Task: estimate the HISS result for the Co-In compound CoIn2 [Fddd, no. 70].
Answer: computed band gap 0.00 eV

Task: estimate the HSE12 result for ordered PbS0.2Se0.8 [Immm, no. 71].
Answer: computed band gap 0.94 eV

Q: What does HSE give for a (010) thin film of ordered Mg0.2Cd0.8Se (about 9 Å thick ({110} on the underlying cubic axes), with S for the outermost Se)?
A: The computed band gap is 2.61 eV.

Task: estimate the HSE03 result for the (001) surface of VMo4 [C2/m] (5.3 Å film).
Answer: computed band gap 0.00 eV

Q: What does SOGGA give for a (11-20) slab of Ir-Pd-Ni compound Ir2PdNi [R-3m, no. 166] (4.0 Å film)?
A: The computed band gap is 0.00 eV.

Task: estimate the optB88-vdW result for TaWGe (tantalum tungsten germanide) [P-62m, no. 189].
Answer: computed band gap 0.00 eV

Task: estimate the HSE result for the Ti-Co-Ir compound Ti4Co5Ir3 [Pm, no. 6] (remark: doubtful: it relaxed to a cell whose proportions differ from the given one's by over 8%).
Answer: computed band gap 0.00 eV

Task: estimate the GGA-PBEsol result for a Ca4BiTe2Br(100) slab [I4/mmm, no. 139] (15.7 Å film).
Answer: computed band gap 1.06 eV

Q: What does HSE give for ordered ScSi1.5Ge1.5 [C2/m, no. 12]?
A: The computed band gap is 0.00 eV.

Task: estimate the HSE result for the (010) surface of ZnAl3 [C2/m] (8.4 Å film).
Answer: computed band gap 0.00 eV

Q: What does HSEsol give for a (10-10) slab of GaAl2P3 (gallium aluminum phosphide) [P31m, no. 157] (11.6 Å film)?
A: The computed band gap is 2.37 eV.

Q: What does PBEsol+D3 give for Bi3Sb5O14 [P1, no. 1]?
A: The computed band gap is 1.24 eV.

Q: What does HSE give for a (100) slab of BaMgBiH (barium magnesium bismuth hydride) [P4/nmm, no. 129] (9.4 Å film)?
A: The computed band gap is 1.55 eV.

Task: estimate the r2SCAN+SOC result for ordered LaAl0.5Ga0.5 [Cmcm, no. 63].
Answer: computed band gap 0.00 eV

Q: What does HSE give for a CdHg2Se2Te(100) slab [Cmc21, no. 36] (19.8 Å film)?
A: The computed band gap is 1.05 eV.

Q: What does HSE give for IrGaGe2 (iridium gallium germanide) [Cmcm, no. 63]?
A: The computed band gap is 0.00 eV.

Q: What does r2SCAN+D3(BJ)-ATM give for a (100) slab of InTaO4 (indium tantalum oxide) [Cmmm, no. 65] (6.8 Å film)?
A: The computed band gap is 1.87 eV.

Task: estimate the vdW-DF2 result for La2PtSe (lanthanum platinum selenide) [P63/mmc, no. 194].
Answer: computed band gap 0.00 eV

Task: estimate the HSE result for an ordered AlP0.5As0.5(11-20) slab [R-3m, no. 166] (7.2 Å film).
Answer: computed band gap 0.33 eV

Task: estimate the GGA-PBEsol result for the (001) surface of Fe2Ir [C2/m] (11.7 Å film).
Answer: computed band gap 0.00 eV

Q: What does HSE give for SrNiTeO6 [P312]?
A: The computed band gap is 3.30 eV.

Task: estimate the HSEsol result for the (001) surface of NbNiGe [I4/mmm] (12.9 Å film).
Answer: computed band gap 0.00 eV

Task: estimate the HSE12s result for an ultrathin sheet of HfMoSn2Se8 (hafnium molybdenum tin selenide) [C2/m, no. 12] (1 layer) (remark: not the ground state).
Answer: computed band gap 0.00 eV

Task: estimate the HSE result for a (110) slab of Cr-Zn compound CrZn4 [I4/m, no. 87] (4.2 Å film).
Answer: computed band gap 0.00 eV

Q: What does r²SCAN give for Ti2ZrMoS8 (titanium zirconium molybdenum sulfide) [C2/m, no. 12]?
A: The computed band gap is 0.00 eV.

Q: What does GGA-PBEsol give for the (100) surface of Pt2Al [Pnma] (8.1 Å film)?
A: The computed band gap is 0.00 eV.

Task: estimate the DFT-LDA result for the (100) surface of MgLaGa2Al [I-4m2] (8.6 Å film).
Answer: computed band gap 0.00 eV

Task: estimate the GGA-PBEsol result for an Y4CS3(100) slab [I4/mmm, no. 139] (10.8 Å film).
Answer: computed band gap 0.00 eV

Q: What does HSE give for a (110) slab of Hf-Zr-Ni compound Hf2ZrNi [P4/mmm, no. 123] (4.5 Å film)?
A: The computed band gap is 0.00 eV.

Q: What does HSE give for a layered perovskite Sr2RuO4(100) slab (7.7 Å film)?
A: The computed band gap is 0.00 eV.

Task: estimate the MS-PBEl result for a (001) slab of Mg-Bi compound Mg8Bi [I4/mmm, no. 139] (8.9 Å film).
Answer: computed band gap 0.00 eV

Q: What does HSE give for a (11-20) slab of Pd-Ni-Sn compound Pd2NiSn4 [R-3m, no. 166] (10.5 Å film)?
A: The computed band gap is 0.00 eV.